Formula, Space group, System, Functional, Remark, Result
GaNbZr, "I4/mmm, No. 139", "Cd on the Ga site (CdGa), 1 in 10", BEEF-vdW, doubtful: it includes the strain energy of another functional's geometry, substitution energy 1.97 eV
Co2FeSi, "Fm-3m, No. 225", "Al on the Co site (AlCo), 1 in 16", OFR2, doubtful: it includes the strain energy of another functional's geometry, substitution energy 1.49 eV
Hg2MgSe3, "Cm, No. 8", -, r²SCAN+rVV10+SOC, -, volume 27.8 Å³ per atom
GeSi5C5Sn, P2, "neutral C vacancy (site 2 of 3), 24-atom cell, from the pure elements", SCAN+rVV10, doubtful: it includes the strain energy of another functional's geometry, defect formation energy 1.48 eV